crystal; space group; system; method; remark; result; experiment
Y2ZnSi3; Fddd; (130) surface; r2SCAN; -; surface energy σ 1.09 J m-2; -
beta-scandium oxide hydroxide(010) slab; -; -; r2SCAN+rVV10; -; surface energy σ 0.90 J m-2; -
cotunnite-type calcium dihydride; -; -; HSE06; -; calculated smallest direct band-gap energy Eg,dir 4.88 eV; -
Ti-Rh-Cu compound Ti8RhCu3; P4/mmm; -; PBEsol+DMFT at 600 K with a fixed double counting; -; magnetic-ion character at the poorer band edge in DMFT, set to 0 if gapless or if a wide band determines the gap 0.00 %; -
HfSbTe; C2/m; -; HSE06; -; "D_calc 9.56 g cm⁻³; energy relative to competing phases 13 meV/atom"; -
LaCo2Ga; Pmma; -; PBEsol; -; "shear modulus 39 GPa; modulus of elasticity 103 GPa"; -
spinel cadmium gallium oxide; -; -; r2SCAN; -; ε_elec from r2SCAN 4.11; -
Li5AlCl8; Cmmm; -; r2SCAN; -; atomic volume 18.9 A^3/atom; -
chalcopyrite copper thiogallate; -; -; r2SCAN; -; "D_calc 4.41 g cm⁻³; energy relative to competing phases -68 meV/atom; energy of cohesion 3.87 eV/atom"; density = 4.35 g/cm³ (gallite, calculated from X-ray cell)
GaMg2N4Sb; Pc; -; a learned potential, at 300 K with vibrations, on a structure that the potential relaxed and DFT didn't; -; V(300 K) from an ML potential including phonons 12.90 A^3/atom; -
SnV2O6; C2/m; -; G0W0@HSE06; -; "minimum spin-conserving direct band gap (HSE06+G0W0) 2.40 eV; splitting between majority- and minority-spin conduction band edges in HSE06-based G0W0 0.00 eV; G0W0 quasiparticle band gap with an HSE06 starting point 2.36 eV; splitting between majority- and minority-spin valence band edges in HSE06-based G0W0 0.00 eV"; -
indium vanadium oxide (InV2O6); Cm; -; HSE06; -; "calculated smallest direct band-gap energy Eg,dir 2.13 eV; D_calc 4.16 g cm⁻³; energy relative to competing phases 25 meV/atom"; -
spinel nickel orthogermanate; -; gap: HSE06, wavelength: 589, thickness: 500; r2SCAN+U with independent particles and HSE06's gap, at long wavelengths; -; "static refractive index in the independent-particle approximation 1.99; static birefringence Δn (IPA) 0.006"; -
BaBiO6SrY; F-43m; -; AFQMC on the volume (with the RPA's size correction); -; "AFQMC bulk modulus 138.2 GPa; volume from auxiliary-field quantum Monte Carlo 15.45 A^3/atom; relative AFQMC correction to the equilibrium volume -1.1 %"; -
Li-Pd-Bi compound Li3Pd4Bi; I4/mmm; -; r2SCAN; -; "D_calc 9.11 g cm⁻³; energy relative to competing phases 25 meV/atom; energy of cohesion 3.34 eV/atom; N(EF) 0.43 per eV per atom"; -
Ga4HgP4Se; R3m; -; r2SCAN; -; "D_calc 5.23 g cm⁻³; energy relative to competing phases 29 meV/atom; energy of cohesion 3.23 eV/atom"; -
Th3GeSi; Cmmm; (100) surface; r2SCAN; -; surface energy σ 1.47 J m-2; -
gallium aluminum nitride (Ga3AlN4); Pm; (011)-oriented surface; r2SCAN; -; surface energy σ 2.01 J m-2; -
potassium hexaboride; Pm-3m; -; r2SCAN; -; "D_calc 2.31 g cm⁻³; energy relative to competing phases -8 meV/atom; energy of cohesion 5.51 eV/atom; N(EF) 0.17 per eV per atom"; density = 2.28 g/cm³ (cubic, theoretical density)
Ta-Re compound TaRe; Pm-3m; -; r2SCAN; -; K0 299 GPa; -
BeZnSi2P4; I-4; -; r2SCAN+rVV10; -; K0 99 GPa; -
caesium magnesium bromide; P6_3/mmc; -; AFQMC on the volume (with the RPA's size correction); -; "AFQMC bulk modulus 17.9 GPa; volume from auxiliary-field quantum Monte Carlo 31.41 A^3/atom; relative AFQMC correction to the equilibrium volume -1.3 %"; -
discandium carbide; P-3m1; compare: elements; BEEF-vdW; -; "formation energy calculated with the BEEF-vdW functional -0.430 eV/atom; Bayesian error estimate for the energy of formation (BEEF-vdW) 0.159 eV/atom"; -
manganese cobalt aluminum boride (Mn2CoAl2B2); Cmmm; -; r2SCAN; -; "shear modulus 137 GPa; modulus of elasticity 313 GPa"; -
AlFO3Sr2; P4/nmm; -; G0W0 with the Bethe-Salpeter equation (from r2SCAN); estimated for the indirect exciton, with the direct one at 6.54 eV; calculated optical gap E_opt from G_0W_0 plus the Bethe-Salpeter equation 5.63 eV; -
AlBaN7O2Si5; P1; -; a learned potential, at 300 K with vibrations, on a structure that the potential relaxed and DFT didn't; -; V(300 K) from an ML potential including phonons 12.18 A^3/atom; -
lithium boronitride; P4_2/mnm; -; r2SCAN; -; "shear modulus 52 GPa; modulus of elasticity 126 GPa"; -
dolomite-type B2MgO6Sn; -; -; r2SCAN; -; "shear modulus 91 GPa; modulus of elasticity 228 GPa"; -
cesium potassium magnesium fluoride (Cs2KMg2F7); I4/mmm; -; r2SCAN; -; "D_calc 4.22 g cm⁻³; energy relative to competing phases 8 meV/atom; energy of cohesion 4.41 eV/atom"; -
Y-Ru compound Y2Ru; I4/mcm; (310)-oriented surface; r2SCAN; -; work function 2.88 eV; -
Cr4Al; R-3m; -; r2SCAN; -; "largest local moment 2.48 μ_B; volume magnetization μ0M 0.00 T; magnetic energy difference ΔE = E_other − EFM (lowest-energy other order) -300 meV per magnetic atom"; -
AgGaSSe; Cc; -; r2SCAN; -; "ΔE for loss of solid elemental Se 0.75 eV per Se atom; relative mass loss Δm/m0 for the first Se removal step 13.7 %"; -